First-principles data

According to TASK, a threefold-coordinated As bonded to two N and one O, in place of a Si dangling bond, near the Si4O5N2/Si(001) interface (in the amorphous Si4O5N2, 4.1 Å away from interface 1) (remark: one site in one model; shallow levels aren't counted) has a stable defect charge at EF − EV = 0, with EV that of Si of 0.00 e and a stable charge state at the Si CBM of -1 e.
At the HSE06 level, a Si vacancy near the interface of SiO2 on Si(001) (model 3) (7.6 Å into the Si from interface 1, at a site bonded to 4 Si) (remark: one site in one model; shallow levels aren't counted) shows a stable defect charge at EF − EV = 0, with EV that of Si of 1 e and a stable charge state at the Si CBM of -2 e.
According to HISS, an O vacancy near the interface of HfO2/SiO2 on Si(001) (model 2) (1.1 Å inside the amorphous HfO2 layer from interface 3 (second SiO2/HfO2 boundary), 2 Hf and 1 Si neighbours bonded) (remark: one site in one model; shallow levels aren't counted; includes a wider rearrangement of the stack; a lower structure may be missing) has a stable defect charge at EF − EV = 0, with EV that of Si of 2 e and a stable charge state at the Si CBM of 0.00 e.
According to r²SCAN, an N vacancy with added H and F near the interface of Si3N4 on Si(001) (0.1 Å into the Si from interface 1) (remark: one site in one model; shallow levels aren't counted) has a stable defect charge at EF − EV = 0, with EV that of Si of 1 e and a stable charge state at the Si CBM of 0.00 e.
At the HSE06 level, a vacant Si site near the boundary between Si2N2O and a Si(001) substrate (2.1 Å on the Si side of interface 2, site bonded to 4 Si atoms) (remark: one site in one model; shallow levels aren't counted) shows a stable defect charge at EF − EV = 0, with EV that of Si of 1 e and a stable charge state at the Si CBM of 0.00 e.
According to HSE06, the B_Si–H complex near the Si(001)/HfO2 interface (0.0 Å inside the amorphous HfO2 layer from interface 1, the top (001) Si face) (remark: one site in one model; shallow levels aren't counted; the passivant doesn't stay bonded at the defect; includes a wider rearrangement of the stack) has a stable defect charge at EF − EV = 0, with EV that of Si of 2 e and a stable charge state at the Si CBM of 0.00 e.
At the HISS level, an O vacancy near the interface of ZrO2/SiO2 on the (001) surface of Si (0.8 Å inside a-SiO2, from interface 3, the second interface of SiO2 with ZrO2, site with 1 Si + 2 Zr neighbours) (remark: one site in one model; shallow levels aren't counted; a nearby site is lower; a lower state of another sort isn't counted) shows a stable defect charge at EF − EV = 0, with EV that of Si of 2 e and a stable charge state at the Si CBM of 0.00 e.